{"formula": "C30H30N2O16Tm2", "sg": "P-1", "xc": "r2SCAN+rVV10", "shortest H–O bond length [angstrom]": 0.98, "shortest H–C bond length [angstrom]": 1.08, "shortest C–O bond length [angstrom]": 1.25, "shortest N–C bond length [angstrom]": 1.32, "shortest C–C bond length [angstrom]": 1.38, "shortest Tm–O bond length [angstrom]": 2.27}
{"formula": "Ir5Sc3Si2", "sg": "P4/mbm", "xc": "DFT-r2SCAN", "shortest Ir–Si bond length [angstrom]": 2.37, "shortest Sc–Si bond length [angstrom]": 2.70, "shortest Sc–Ir bond length [angstrom]": 2.75}
{"formula": "Co3Fe", "sg": "C2/m", "xc": "DFT-r2SCAN", "elastic constant C44 [GPa]": 155, "elastic constant C55 [GPa]": 126, "elastic constant C66 [GPa]": 159, "elastic constant C15 [GPa]": 40.6, "elastic constant C25 [GPa]": -1.1, "elastic constant C35 [GPa]": -39.9}
{"formula": "TaTe8V3", "sg": "P-6m2", "xc": "r2SCAN+rVV10", "mean Bader charge on tantalum atoms [e]": 1.28, "mean Bader charge on vanadium atoms [e]": 1.13, "mean Bader charge on tellurium atoms [e]": -0.58}
{"formula": "La2RhAgZn", "sg": "P21/m", "xc": "DFT-r2SCAN", "resistivity × MFP, worst axis [×10⁻¹⁶ Ω m²]": 37.5}
{"formula": "Au4SrZn", "sg": "C2/m", "xc": "DFT-r2SCAN", "real part of the relative permittivity at 633 nm": -14, "imaginary relative permittivity (2nk) at 633 nm": 14}
{"formula": "ClCs2I5Pu", "sg": "I4mm", "xc": "r2SCAN+rVV10", "Pu magnetic moment [μB]": 4.12, "Cl magnetic moment [μB]": -0.04}
{"formula": "Hf2In3", "sg": "Fdd2", "xc": "DFT-r2SCAN", "DOS at EF [per eV per atom]": 0.41}